First-principles data

- second transition state in the aqueous oxidation of the Si-C bond of Si(OH)2F-CH2SiH3 (a cluster model of SiC or SiCO) by HO2⁻, 3 further explicit waters, etchant at 1 mol/L, multistep oxidation; at this point: C-O forms, Si-C breaks, O-O breaks and H transfer: ωB97M-V/SMD//B3LYP-D4 (remark: probably too high, as this functional overestimates saddles with a long O-O bond) Si-C Wiberg bond order (bond to the leaving group) 0.38, intrinsic atomic orbital charge on the central Si 1.88 e, intrinsic atomic orbital charge on the leaving C -0.95 e
- amorphous In-Zn oxide (In:Zn = 1:1), O atom (neighbours Zn at 1.93 Å (which has 3 O), In at 2.19 Å (6 O), In at 2.20 Å (6 O), In at 2.32 Å (5 O); 2.56 Å from the defect) at an O vacancy (charge +2; the missing O was bonded to 2 In and 2 Zn; nearest metals Zn at 2.4 Å, In at 2.5 Å, Zn at 2.7 Å, In at 2.8 Å and Zn at 2.9 Å), 1 eV broadening, energy scale calibrated to ZnO's measured peak: r²SCAN with half a core hole (remark: not checked against measurements; a learned potential made the glass) peak cross-section of the O K-edge absorption (1st of 3 peaks) 1.09 Mb, peak cross-section of the O K-edge absorption (2nd of 3 peaks) 0.74 Mb, peak cross-section of the O K-edge absorption (3rd of 3 peaks) 0.79 Mb
- amorphous In-Ga oxide (In:Ga = 1:2), O atom (bonded to 1 In and 2 Ga; 1.64 Å from the defect) at interstitial H (charge +1; as a hydroxyl; nearest metals Ga at 2.2 Å, Ga at 2.4 Å, Ga at 2.5 Å, In at 2.9 Å and Ga at 3.3 Å): LAK on r²SCAN geometries (remark: such values missed their lab check; a learned potential made the glass; the sign means little, as η is near 1) quadrupole coupling C_Q of ¹⁷O 3.32 MHz
- unpassivated diamond (100) 2×1 with symmetric dimers, C atom (in C2H5S; bonded to 2 H, C and S) of reacted EtSH (split into C2H5S (on C) and H (on C)), coverage = 0.99/nm2: r²SCAN+rVV10 (remark: other products may be lower) bond length C-H 1.09 Å, bond length C-C 1.52 Å, bond length C-S 1.81 Å, height above the adsorbate-free surface's top heavy atom 2.4 Å
- Si, complex of a substitutional platinum impurity and a substitutional sulfur impurity, charge 0, spin 1, about C3v symmetry, nucleus: Si with 4 Si at 2.35 to 2.36 Å, 5.81 Å from the atom with the most spin, mean of 3 alike: r²SCAN on HSE06 geometries (remark: the ground state is unsure; sensitive to the k-mesh; the isotropic part lacks core polarization) isotropic ²⁹Si hyperfine coupling a -7.63 MHz, axial ²⁹Si hyperfine coupling b (A∥ = a + 2b) -0.47 MHz
- an O vacancy with added S near the interface of Al2O3 on GaN(0001), 0.8 Å into the amorphous Al2O3 from interface 1, the Ga face, (0001), of GaN against Al2O3: TASK (remark: one site in one model; one charge is only metastable; the same calculation in HSE06 missed its lab check) transition level above valence band of GaN (+1/0) -0.62 eV
- the gas-phase insertion RhH(CO)4 + SiF2 → Rh(SiHF2)(CO)4: transition-state theory with Eckart tunneling on CCSD(T)//ωB97X-D3(BJ) (remark: the same calculation in ωB97M-V missed its lab check on rates; may be far slower at low pressure; its basis overbinds saddles with such heavy atoms, so the barrier is probably too low) log10 of the rate constant in cm³ molecule⁻¹ s⁻¹ (100 °C, high-pressure limit) -28.4, log10 of the rate constant in cm³ molecule⁻¹ s⁻¹ (200 °C, high-pressure limit) -25.5, log10 of the rate constant in cm³ molecule⁻¹ s⁻¹ (300 °C, high-pressure limit) -23.6, log10 of the rate constant in cm³ molecule⁻¹ s⁻¹ (400 °C, high-pressure limit) -22.2
- 4H-SiC (P63mc), O on C's site next to Si on C's site, 4H polytype, charge 0, on the C site with 4 Si at 1.89 Å, atom: O with 2 Si at 1.67 Å, part of the defect: PBEsol ΔSCF on r²SCAN geometries (remark: such values missed their lab check) core-level O 1s binding-energy shift (relative to O on C's site at charge +2) -2.62 eV
- product complex of the gas-phase ligand exchange SiH3N(CH3)2 + Ga(CH3)3 → SiH2(CH3)(N(CH3)2) + GaH(CH3)2, multiplicity: singlet: PBE0-D3(BJ)//ωB97X-D3(BJ) (remark: not checked against measurements) enthalpy at 298 K relative to the separated reactants -91.1 kJ/mol
- β-Si3N4, complex of an aluminum-on-silicon substitution and a titanium-on-silicon substitution, net charge -1 e: r2SCAN Bader charge of N (one atom 3.0 Å from the defect's centre) -2.31 e, Bader charge of N (one atom 3.1 Å from the defect's centre) -2.09 e, Bader charge of Si (one atom 3.6 Å from the defect's centre) 3.09 e, Bader charge of Si (mean over 2 atoms 3.9 Å from the defect's centre) 3.08 e, Bader charge of Si (one atom 4.2 Å from the defect's centre) 3.08 e, Bader charge of N (one atom 4.4 Å from the defect's centre) -2.32 e
- non-crystalline Ga-Zn oxide of metal composition Ga:Zn = 2:1, Ga atom (bonded to 4 O; 3.49 Å from the defect) at an O vacancy holding one H (charge +1; as H on metal; the missing O was bonded to 3 Ga; nearest metals Ga at 1.8 Å, Ga at 1.9 Å, Ga at 2.8 Å, Ga at 3.5 Å and Ga at 3.7 Å): r2SCAN (remark: such values missed their lab check; a learned potential made the glass; includes a lasting rearrangement of the glass) quadrupole coupling C_Q of ⁷¹Ga -23.3 MHz, field-gradient asymmetry η 0.62
- amorphous SiO2 with 4.1 OH per nm², band of the Si-O stretch of OH bonded to Si (mixed with the motion of the slab's own bonds; one mode per cell) at the reacting site after the step O-H* + (O)2Hf(C5H5)(NMe2)* → (O)3Hf(C5H5)* + HNMe2 (earlier: HfCp(NMe2)3 binds at O-H and loses NMe2 as HNMe2, then the grafted group loses NMe2 as HNMe2 to another O-H), 1.5 nm² cell: r²SCAN+rVV10 (remark: one small patch, and a learned potential made the glass; the product may have lower forms) mean length of the stretching bonds 1.615 Å, Cartesian force constant between the bond's two atoms (along the bond) 28.7 eV/Å², share of the named motion in the band 71 %
- bulk solid phase of MgF2 (P42/mnm), etch reaction MgF2(s) + 2 H2O(g) → Mg(OH)2(g) + 2 HF(g): rev-vdW-DF2//r²SCAN+rVV10 (remark: only r2SCAN+rVV10 has a lab check's verdict) overall reaction energy per atom removed 5.18 eV
- HfO2 (Pca21, orthorhombic), complex of a scandium-on-hafnium substitution and an oxygen vacancy, charge +2, spin 1/2, on the O site with 3 Hf at a mean 2.10 Å, about C1 symmetry, nucleus: O with 2 Hf at 2.15 to 2.24 Å and 1 Sc at 2.26 Å, with the most spin: PBEsol on HSE06 geometries (remark: the electron may be partly the host's own) isotropic ¹⁷O hyperfine coupling a -22.7 MHz, axial ¹⁷O hyperfine coupling b (A∥ = a + 2b) -80.7 MHz, quadrupole coupling eQVzz/h of ¹⁷O -7.95 MHz, net spin on the atom (in its Voronoi cell) 0.542 electrons
- an O vacancy with added H near the interface of amorphous La2O3 on amorphous SiO2, 2.4 Å into the amorphous La2O3 from interface 1: r2SCAN (remark: one site in one model; a lower electronic state wasn't relaxed; includes a wider rearrangement of the stack; not checked against measurements) binding energy (positive if bound) relative to a free H atom (Fermi level at the CBM of amorphous La2O3) 3.54 eV
- elementary reaction TiBr4* → TiBr3* + Br* on the Si-terminated (111) surface of C54-phase TiSi2 at a preadsorbed I coverage of 5.9 nm⁻², supercell area of 1.36 nm²: rev-vdW-DF2 (remark: this method missed its lab check on clean surfaces' barriers; the layer has a lower arrangement that the search missed; the layer rearranges into a higher form than its reference, and a lower one may exist; only an estimate, as no saddle converged) activation barrier from the adsorbed reactant 0.32 eV
- InP (F-43m, cubic), Li interstitial at the perfect screw (0°) dislocation, Burgers vector 1/2⟨110⟩, line along ⟨110⟩, core structure: glide set, reconstructed with a double period, one defect per 16.7 Å of line: r2SCAN (remark: this method missed its lab check in Si) binding energy to the dislocation (positive if they attract, charge +1) 0.28 eV
- the reaction Al(CH3CH(CH2)CH3)3* → Al(CH3CH(CH2)CH3)2* + CH3CH(CH2)CH3* on Al-terminated RuAl(100) precovered with 1.9 CH3CH(CH2)CH3 per nm², 1.61 nm² cell: harmonic transition-state theory on optB88-vdW//rev-vdW-DF2 (remark: the same calculation in rev-vdW-DF2 missed its lab check on clean surfaces' barriers; may be too fast, as any rise to the separated fragments isn't counted) log10 of the forward rate constant in s⁻¹ (200 °C) 5.8, log10 of the forward rate constant in s⁻¹ (300 °C) 7.1, log10 of the forward rate constant in s⁻¹ (400 °C) 8.1
- amorphous indium gallium zinc oxide with an atomic ratio of In:Ga:Zn = 2:2:1, In atom (with a share of the trapped electrons; neighbours O at 2.07, 2.26, 2.37 and 2.56 Å; nearest metal In at 2.82 Å; 3.34 Å from the defect) at interstitial H (charge -1; as a hydroxyl; nearest metals In at 2.6 Å, Ga at 2.7 Å, In at 2.8 Å, Ga at 2.8 Å and In at 2.8 Å): LAK on r²SCAN geometries (remark: such values missed their lab check, which had only other elements; a learned potential made the glass; metals trap two of the electrons, and in HSE06 such forms are almost never as stable as charge +1; includes a lasting rearrangement of the glass) quadrupole coupling C_Q of ¹¹⁵In -421 MHz, field-gradient asymmetry η 0.53
- Ta/Ru(0001) (single adatom, 1.5% biaxial compression): r²SCAN+rVV10 (remark: not checked against measurements) hopping diffusion barrier in the easiest direction 0.541 eV
- amorphous indium gallium zinc oxide with an atomic ratio of In:Ga:Zn = 1:4:1, Ga atom (bonded to 4 O; 3.38 Å from the defect) at an O vacancy holding two H (charge 0; as two H on metals; the missing O was bonded to 1 In, 1 Ga and 1 Zn; nearest metals Zn at 2.1 Å, Ga at 2.2 Å, In at 2.6 Å, Ga at 2.8 Å and Zn at 3.1 Å): LAK on r²SCAN geometries (remark: such values missed their lab check; a learned potential made the glass) quadrupole coupling C_Q of ⁷¹Ga -15.7 MHz
- Si4O5N2 on (001)-oriented Si, Si dangling bond (backed by three Si, a model of the Pb1 centre) near the interface, 1.0 Å into the Si from interface 2, total charge +1, reaction: Si-H → H in one of that atom's back bonds: r²SCAN + harmonic transition-state theory (remark: one path at one site in one model; the bonds that change differ from those named; only H's modes are counted, with one too many at the saddle; no tunnelling; the same calculation in HSE06 missed its lab check) kinetic isotope effect on the reverse rate, hydrogen over deuterium (at 125 °C) 1.3, kinetic isotope effect on the reverse rate, hydrogen over deuterium (at 400 °C) 1.1
- bare (111)-oriented aluminum surface, ordered monolayer of the carboxylic acid C13H23F3O2 (R-COOH → RCOO* + ½ H2, R = 12,12,12-trifluorododecyl), 4.15 molecules/nm², 2 per cell: rev-vdW-DF2 (remark: not checked against measurements; a thicker slab binds a little more weakly) reaction energy per molecule (from the uncoated surface and the gas, negative if favourable) -2.76 eV, reaction energy per area (from the uncoated surface and the gas, negative if favourable) -11.4 eV/nm²
- bare (111)-oriented iridium surface, ordered monolayer of the carboxylic acid C13H23F3O2 (R-COOH → RCOO* + ½ H2, R = 12,12,12-trifluorododecyl), 3.14 molecules/nm², 1 per cell: rev-vdW-DF2 (remark: this kind of calculation missed its lab check; such tilts were far too large) tilt of the tails from the surface normal 54 degrees
- aqueous [Ca(C6H6O7)(H2O)5], dodecahedral, singlet, ligand bound by 1 alcohol OH and 2 carboxyl O, protonated at carboxyl O and coordinated alcohol O; ligand, in any protonation state: citrate: ωB97M-V/SMD//B3LYP-D4 with 12 explicit outer waters total intrinsic atomic orbital charge on the outer waters -0.07 e
- α-Al2O3 (R-3c, rhombohedral), complex of a carbon-on-oxygen substitution and hydrogen in an interstitial position, μ_tot(q = -2) = 1 μB, μ_tot(q = -3) = 0 μB: HISS (remark: one charge is never the lowest (negative U); the pair isn't bound at some charges; the carrier changes its orbital on the way; from an extrapolated curve; such barriers missed their lab check, and real ones can be far lower) classical capture barrier from the configuration-coordinate curves (hole capture at charge -3) 1.13 eV
- Ta2C (P-3m1, trigonal), chlorine in an interstitial position, Cl pushes one C aside and takes its lattice position, HCl/H2 atmosphere at 1 bar of each gas, barring compound formation: r2SCAN (remark: not checked against measurements; the lowest interstitial has a host atom off its site, which may take a high barrier to reach; in the undisturbed crystal it would dissolve less, bind to vacancies more strongly and perhaps move faster) log10 of the solubility in Cl atoms per host atom (100 °C) -81.4, log10 of the solubility in Cl atoms per host atom (400 °C) -47.2, log10 of the solubility in Cl atoms per host atom (800 °C) -31.3
- conversion of cyclo[CH2CH2CH2CHCH]* to cyclo[CH2CH2CHCHCH]* plus H* on the (210)-oriented, Si-terminated HfSi slab (axes b < c < a): harmonic transition-state theory on RPBE//rev-vdW-DF2 log10 of the forward rate constant in s⁻¹ (200 °C) 0.7, log10 of the forward rate constant in s⁻¹ (300 °C) 2.7, log10 of the forward rate constant in s⁻¹ (400 °C) 4.1, log10 of the backward rate constant in s⁻¹ (300 °C, per site at unit coverages) 9.3, log10 of the reaction probability per collision from the gas (300 °C) -14.3
- Ti2AlC (P63/mmc, hexagonal), phosphorus in an interstitial position, energetically preferred site, P with 3 Al and 6 Ti neighbors: r2SCAN vibrational energy ħω of P in the fixed host (lowest of three modes) 25 meV, vibrational energy ħω of P in the fixed host (middle of three modes) 42 meV, vibrational energy ħω of P in the fixed host (highest of three modes) 42 meV
- NiSi2 (Fm-3m, cubic), interstitial niobium diffusion: r2SCAN (remark: not checked against measurements; a lower path may be missing) migration barrier (in all three dimensions) 5.43 eV, solution energy at the highest saddle (against bulk Nb) 5.68 eV
- product complex of the gas-phase abstraction Co(tmeda)Cl2 + OH → Co(CH3N(CH3)CH2CHN(CH3)CH3)Cl2 + H2O, triplet; tmeda: tetramethylethylenediamine: PW6B95-D3(BJ)//ωB97X-D3(BJ) (remark: not checked against measurements; spin-contaminated) enthalpy at 298 K relative to the separated reactants -162.4 kJ/mol
- outward diffusion of O at the Pt(111) surface, the most weakly bound atom of an adsorbed layer of 10.6 O atoms/nm² (5 per cell), with the others left on the surface, from its most stable site up to 2.15 Å deep to that on the surface: RPBE + harmonic transition-state theory on rescaled rev-vdW-DF2 geometries and vibrations (remark: not checked against measurements; the layer reconstructs the surface, and other reconstructions may be lower) log10 of the rate constant in s⁻¹ (200 °C) 3.9, log10 of the rate constant in s⁻¹ (300 °C) 5.5, log10 of the rate constant in s⁻¹ (400 °C) 6.7